{"formula": "LaPdAs(11-20) surface", "sg": "P6_3/mmc", "case": "4.4 Å thick film", "xc": "DFT-PBEsol", "ionization energy [eV]": 4.1}
{"formula": "Y3GaSe2(010) surface", "sg": "Immm", "case": "8.6 Å thick film", "xc": "DFT-r2SCAN", "mean distance to the nearest neighbour [Å]": 2.852, "distance between the film's outermost nuclei [Å]": 6.106, "shortest distance between two atoms [Å]": 2.745}
{"formula": "MnCo3(11-20) surface", "sg": "P-6m2", "case": "4.9 Å thick film", "xc": "DFT-HSE06", "remark": "doubtful: the cells may differ in a second way, such as a distortion that only some of them made, so their differences needn't come from the stated change", "work function [eV]": 4.1}
{"formula": "ZrCu4Al", "sg": "F-43m", "xc": "HSE12s", "density of states within about 0.4 eV of the Fermi level [states/eV per atom]": 0.483}
{"formula": "Pd6SnBi2", "sg": "Cm", "xc": "optB88-vdW", "density of states within about 0.4 eV of the Fermi level [states/eV per atom]": 0.391}
{"formula": "Ca2Pt3ZnSi4", "sg": "C222", "case": "point defect Ga_{Si} (site 1 of 3), 1 in every 12 substituted", "xc": "DFT-r2SCAN", "lattice constant a [Å]": 5.882, "lattice constant b [Å]": 5.898, "lattice constant c [Å]": 10.10, "mean distance from the doped site to its 4 nearest neighbours [Å]": 2.507, "change in volume per atom [%]": 0.629}
{"formula": "CoPdNi4", "sg": "Cmmm", "xc": "DFT-HSE06", "remark": "doubtful: the cell isn't fully relaxed", "density of states within about 0.4 eV of the Fermi level [states/eV per atom]": 0.325, "spin polarisation near the Fermi level [%]": -38.81, "largest spin moment on one atom [μB]": 2.392}
{"formula": "Cs2SnCl3Br", "sg": "I4mm", "case": "(100) surface, 5.5 Å film", "xc": "DFT-r2SCAN", "surface energy [J/m²]": 0.1}
{"formula": "AuSn2", "sg": "C2/c", "case": "point defect Bi_{Sn}, 1 in every 16 substituted", "xc": "DFT-HSE06", "substitution energy [eV]": 0.2}
{"formula": "TiBr2", "sg": "C2/m", "xc": "r2SCAN+D3(BJ)", "lattice constant a [Å]": 13.63, "lattice constant b [Å]": 3.408, "lattice constant c [Å]": 6.157}
{"formula": "Nb5V", "sg": "C2/m", "case": "point defect Ta_{Nb} (site 3 of 3), 1 in every 20 substituted", "xc": "DFT-r2SCAN", "density of states within about 0.4 eV of the Fermi level [states/eV per atom]": 1.381}
{"formula": "Hf2PtAl2", "sg": "P4/mbm", "case": "point defect Pt_{i}^0, 40-atom cell, μ_i = μ_i(pure element)", "xc": "PET-MAD-S 1.6 (machine-learned potential)", "formation energy [eV]": -1.4}
{"formula": "In2Ga3As5", "sg": "Cm", "case": "neutral In vacancy, 30-atom cell", "xc": "vdW-DF-C09", "calculated gap between filled and empty levels [eV]": 0.000}
{"formula": "V4W", "sg": "R-3m", "case": "(10-11) surface, 10.6 Å film", "xc": "DFT-r2SCAN", "density of states within about 0.2 eV of the Fermi level [states/eV per atom]": 1.234}
{"formula": "Ti6Pb2O(10-10) surface", "sg": "P-3m1", "case": "15.4 Å thick film", "xc": "r2SCAN+rVV10", "surface energy [J/m²]": 1.6}
{"formula": "Ga5PAs2Sb2(010) surface", "sg": "Cm", "case": "6.1 Å thick film", "xc": "DFT-PBEsol", "ionization energy [eV]": 4.9}
{"formula": "Hf2PdAg3", "sg": "P4mm", "case": "point defect Va_{Ag}^0 (next to 4 Ag, 5 Hf and 1 Pd), supercell size: 24 atoms", "xc": "DFT-PBEsol", "density of states within about 0.4 eV of the Fermi level [states/eV per atom]": 0.454}
{"formula": "Cd5Hg3Se6Te2", "sg": "P1", "case": "neutral Se vacancy (site 1 of 6), 32-atom cell, from the pure elements", "xc": "DFT-HSE06", "remark": "doubtful: it includes the strain energy of another functional's geometry", "formation energy [eV]": 2.0}
{"formula": "FrNaH2(100) surface", "sg": "P4/nmm", "case": "13.5 Å thick film", "xc": "MS-PBEl", "electron affinity [eV]": 0.7}
{"formula": "HfNb2Ge", "case": "(001)-oriented slab, film thickness ~8 Å, plane indexed on the ordered lattice, Zr replacing the outermost Nb atoms", "xc": "BEEF-vdW", "work function [eV]": 4.1}
{"formula": "HfWCr4", "sg": "F-43m", "case": "point defect Mn_{Cr}, 1 in every 16 substituted", "xc": "DFT-HSE06", "substitution energy [eV]": 0.9}
{"formula": "V2Pd", "sg": "Fd-3m", "xc": "LAK", "density of states within about 0.4 eV of the Fermi level [states/eV per atom]": 0.878}
{"formula": "Cs6KNaS4", "sg": "I-42m", "xc": "r2SCAN+D4", "electron effective mass [electron masses]": 0.37}
{"formula": "La2Mn3ZnGe4", "sg": "P-4m2", "xc": "DFT-PBEsol", "lattice constant a [Å]": 4.079, "lattice constant c [Å]": 10.81}
{"formula": "Sr3Cd4La", "sg": "P4/mmm", "xc": "DFT-PBEsol", "density of states within about 0.4 eV of the Fermi level [states/eV per atom]": 0.784}
{"formula": "SrGe2I6", "case": "point defect Va_{I}^0 (next to 1 Ge and 2 Sr) in a sheet, supercell size: 27 atoms", "xc": "DFT-HSE06", "remark": "doubtful", "calculated widest gap near the Fermi level [eV]": 1.509}
{"formula": "Ag5Al3", "sg": "R3m", "xc": "DFT-r2SCAN", "lattice constant a [Å]": 2.912, "lattice constant c [Å]": 54.47, "density [g/cm³]": 7.726, "mean distance to the nearest neighbour [Å]": 2.777, "shortest distance between two atoms [Å]": 2.749}
{"formula": "ZrNi2Al5", "sg": "I4/mmm", "case": "(100) surface, 8.0 Å film", "xc": "DFT-PBEsol", "density of states within about 0.2 eV of the Fermi level [states/eV per atom]": 0.515}
{"formula": "Hf6VSb2", "sg": "P31m", "case": "point defect Va_{Sb}^0, supercell size: 27 atoms", "xc": "DFT-r2SCAN", "density of states within about 0.4 eV of the Fermi level [states/eV per atom]": 0.791}
{"formula": "Cd5Se2Te3(100) surface", "sg": "Imm2", "case": "6.7 Å thick film", "xc": "DFT-HSE06", "ionization energy [eV]": 5.9}
{"formula": "pilsenite (Bi4Te3)", "case": "point defect Ti_{Bi} (3-fold site), 1 in every 16 substituted", "xc": "DFT-HSE06", "remark": "doubtful: it includes the strain energy of another functional's geometry", "substitution energy [eV]": 1.2}
{"formula": "HfZr3Nb2V2N8", "sg": "P1", "xc": "r2SCAN+rVV10", "density of states within about 0.4 eV of the Fermi level [states/eV per atom]": 0.260}